MoPd6Pt2 (C2/m) by r²SCAN → mean atomic volume 14.9 Å³ per atom
Nb13Pd3 (Amm2) by r²SCAN → mean atomic volume 17.4 Å³ per atom